| formula | space group | system | functional | computed energy band gap [eV] |
|---|---|---|---|---|
| Fe$_{2}$Te (iron telluride) | Cmcm | lattice fixed to that of Ni$_{2}$Te | HISS | 0.00 |